First-principles data

We ran r2SCAN on a single additional Zn atom in hexagonal Ti (titanium) (#194) (on a Ti site, having kicked out the Ti atom) and found that its local magnetic moment on Zn is 0 μ_B, its relaxation volume is 15.1 Å³ and its nearest Zn–Ti separation is 2.35 angstrom.